First-principles data

Crystal, Space group, System, Theory, Remark, Result
Pd1 Rh1 Ti6, "Pm-3, No. 200", -, RPA@r2SCAN, -, formation energy -0.35 eV/atom
Ge1 Li2 Te3, "Cc, No. 9", -, AK13, -, mean electron effective mass 0.63 m_e
silicon tetrahydride, "C2/c, No. 15", -, GW (G0W0@r2SCAN), -, theoretical band gap 9.34 eV
α-diarsenic tritelluride, "C2/m, No. 12", -, r2SCAN+D3(BJ), -, shortest distance from As to its first shell of neighbours 2.642 Å; longest distance from As to its first shell of neighbours 2.979 Å
Co2Rh3Pt2, C2/m, -, vdW-DF2, -, net magnetic moment 0.75 μB/atom
C₈H₃₂N₄O₁₆P₄, "I-4, No. 82", P = 4 GPa, TASK, -, mean electron effective mass 1.35 m_e
Co7Sn, Fm-3m, -, WC, -, density of states within about 0.2 eV of the Fermi level 1.392 states/eV per atom; spin polarisation near the Fermi level -70.48 %; largest spin moment on one atom 1.780 μB
Ge1 Hf1 N2 O1, "Cc, No. 9", -, TASK, -, mean electron effective mass 2.07 m_e
Cs2 Ge1 Mg1 S4, "I-42m, No. 121", -, PBEsol, -, density 3.660 g/cm³; mean distance to the nearest neighbour 2.551 Å; lattice constant a 8.192 Å; lattice constant c 6.639 Å; mean distance from the Cs site to its 10 nearest neighbours 3.503 Å
Cu2 Ir3 Ni1, "P4mm, No. 99", -, PET-OMat-S (machine-learned potential), -, volume 13.1 Å³/atom
Al3 In2 P5, "R3m, No. 160", -, TPSS, -, hole mass (harmonic mean over directions) 0.327 m_e
YAgCuSn, F-43m, -, PBEsol, -, formation energy -0.38 eV/atom
F5 In2 O1 W1, "I4mm, No. 107", P = 6 GPa, r2SCAN, -, lattice constant a 5.688 Å; lattice constant c 8.410 Å; density 6.402 g/cm³; mean distance to the nearest neighbour 2.093 Å; shortest distance from O to its first shell of neighbours 1.736 Å; longest distance from O to its first shell of neighbours 1.736 Å
Cs3 F6 Sb1, "R3, No. 146", at the lattice parameters of Rb₃SbF₆, PBEsol, doubtful, hole mass (harmonic mean over directions) 4.157 m_e
MgC4O4, I41/amd, -, PBEsol, -, hole mass (harmonic mean over directions) 3.013 m_e
Sb4 Ta3, "I4/mmm, No. 139", -, PET-OMAD-S (machine-learned potential), -, volume 20.4 Å³/atom
As4 In2 Pb1 Zn1, "I-42m, No. 121", -, r2SCAN, "doubtful: differences from other cells or methods may come from unequal k-meshes, smearings or other settings", shear modulus (Hill average) 29.08 GPa; Young's modulus (Hill average) 74.56 GPa; elastic constant C11 81.32 GPa; elastic constant C12 44.68 GPa; elastic constant C13 44.30 GPa; elastic constant C33 83.95 GPa
Cu1 Ni3 O1, "Pm-3m, No. 221", -, r2SCAN, -, bulk modulus 196 GPa
Ni2 S1 Se1, "P4₂/mcm, No. 132", -, HSE06, doubtful: it includes the strain energy of another functional's geometry, energy relative to the P-4m2 order -4.277 meV/atom
Al3 Ga1 Mg2 O8, "R3m, No. 160", (10-10)-plane biaxial strain: -1.2%, r2SCAN, doubtful, hole mass (harmonic mean over directions) 2.262 m_e
Ni8Al, I4/mmm, -, PBEsol+SOC, -, net magnetic moment 0.31 μB/atom
Be1 Hg3 S4, "Amm2, No. 38", -, SOGGA11, -, hole mass (harmonic mean over directions) 0.344 m_e; shear modulus (Hill average) 15.99 GPa; Young's modulus (Hill average) 42.63 GPa; Poisson's ratio (Hill average) 0.333; longitudinal speed of sound in a polycrystal 3.208 km/s
Ba2 O7 Ru2, "Fd-3m, No. 227", -, r2SCAN, -, density of states within about 0.4 eV of the Fermi level 0.838 states/eV per atom
S1 Se1 Te8 Zn10, "C222, No. 21", -, GAM, -, theoretical band gap 1.44 eV
Sc3SbIn2F14, Imm2, at 20 GPa, r2SCAN, doubtful, mean electron effective mass 2.63 m_e
O3 S1 Zn4, "I-42m, No. 121", +1.6% strain applied along the [110] axis, PBEsol, -, mean electron effective mass 0.12 m_e
Bi2 O6 Sc1 Ti1, "R3, No. 146", -, optPBE-vdW, -, formation energy -2.40 eV/atom
Cr3 Pt5, "P4/mmm, No. 123", -, r2SCAN+rVV10, -, density of states within about 0.2 eV of the Fermi level 0.917 states/eV per atom; spin polarisation near the Fermi level 58.60 %; largest spin moment on one atom 3.172 μB
Co4 Fe3 Sn2, "P-3m1, No. 164", -, PBEsol, -, net magnetic moment 1.47 μB/atom
Ag1 Pt2 Ru3, "Cm, No. 8", (001)-plane biaxial strain: +1%, PET-OMAD-S (machine-learned potential), -, volume 14.6 Å³/atom
As1 Cd2 Cs1 Rb1 Sb1, "P1, No. 1", -, LDA, doubtful: it includes the strain energy of another functional's geometry, formation energy -0.40 eV/atom
C1 Co1 Pd1 Y2, "P4/mmm, No. 123", "+2% equibiaxial strain in (001), other strain components zero", PBEsol, -, "density of states within about 0.2 eV of the Fermi level 0.481 states/eV per atom; energy relative to the unstrained cell 11.64 meV/atom; mean in-plane stress, positive in tension 5.260 GPa"